Computed values

SiGe (space group Pmc21), neutral Si vacancy (next to 3 Ge and 1 Si), 24-atom cell by PBE → calculated electronic gap between occupied and empty levels 0.000 eV
GeSi3(010) surface (space group No. 26), 20.1 Å slab, dangling bonds saturated with H by r2SCAN → film thickness t between the outermost non-hydrogen atom centers 17.77 Å, shortest distance between non-H atoms 2.348 Å
NbTaLi2O6 (space group No. 146), N substituting for O (N_O) (site 1 of 2), 1-in-24 replacement by PBE → net μ_spin per cell 0.999 Bohr magnetons, maximum local spin moment 0.494 Bohr magnetons
HfZrGe2O8 (space group I-4), neutral Li interstitial, 24-atom cell, from the pure elements by r2SCAN+rVV10 → defect formation enthalpy ΔHf 1.70 eV
CuAgAl2Se4 (space group I-4) by PBE+D3(BJ) → E_form -0.53 eV per atom
GaInCu2O4 (space group No. 12) by r2SCAN → calculated widest band gap in the vicinity of the Fermi level 0.830 eV, calculated electronic gap between occupied and empty levels 0.830 eV
GaYO3 (space group No. 161) by PBEsol (remark: doubtful: it includes the strain energy of another functional's geometry) → E_form -2.79 eV per atom
Mg2SSe (space group No. 8), neutral Se antisite on the S site (Se_S) (site 1 of 3), 36-atom host supercell by r2SCAN → average nearest-neighbor outward relaxation at the defect site 0.090 Å, largest displacement of a host atom 0.106 Å